With hybrid DFT (HSE06), we obtain for a defect pair of an O vacancy and Si replacing Hf in hafnia (#29) (charge -1, spin 1/2, on the O site with 3 Hf at a mean 2.10 Å, about C1 symmetry, nucleus: O with 3 Hf at 2.05 to 2.11 Å, 3.01 Å from the atom with the most spin) (remark: the electron may be partly the host's own) an integrated p spin density inside the atomic PAW sphere of 0.006 electrons.

With hybrid DFT (HSE06), we obtain for Hf replacing Al in theta-aluminum oxide (charge 0, spin 1/2, on the Al site with 6 O at a mean 1.93 Å, about Cs symmetry, nucleus: O with 3 Al at 1.75 to 1.88 Å, 3.43 Å from the atom with the most spin) an integrated p spin density inside the atomic PAW sphere of 0.011 electrons.

Calculations on a defect pair of C replacing N and Be replacing Al in aluminum nitride (charge -1, spin 1/2, about C3v symmetry, nucleus: Be with 3 N at 1.77 Å, part of the defect, 2.2 Å from the atom with the most spin) with hybrid DFT (HSE06) yield an integrated p spin density inside the atomic PAW sphere of 0.033 electrons.

Calculations on a defect pair of Be in an interstitial position and Mn replacing Ga in gallium nitride (charge +1, spin 5/2, about Cs symmetry, nucleus: N with 1 Be at 1.66 Å, 3 Ga at 1.98 to 2.06 Å and 1 Mn at 2.18 Å, 2.18 Å from the atom with the most spin, mean of 2 alike) with hybrid DFT (HSE06) yield an integrated p spin density inside the atomic PAW sphere of 0.025 electrons.

Calculations on a defect pair of Hf replacing Ga and Fe replacing Ga in monoclinic gallium(III) oxide (charge +1, spin 5/2, on the Ga site with 6 O at a mean 2.00 Å and the Ga site with 6 O at a mean 2.00 Å, about C1 symmetry, nucleus: O with 2 Ga at 1.84 to 1.95 Å and 1 Fe at 1.92 Å, 1.92 Å from the atom with the most spin) with hybrid DFT (HSE06) yield an integrated p spin density inside the atomic PAW sphere of 0.126 electrons.

With hybrid DFT (HSE06), we obtain for Y replacing Zr in HZO (#7) (polar orthorhombic phase, Hf and Zr in alternate (001) planes, charge +1, spin 1, about C1 symmetry, nucleus: O with 1 Zr at 2.13 Å, 1 Hf at 2.19 Å and 1 Y at 2.38 Å, with the most spin) (remark: a lower, rearranged state exists) an integrated p spin density inside the atomic PAW sphere of 0.648 electrons.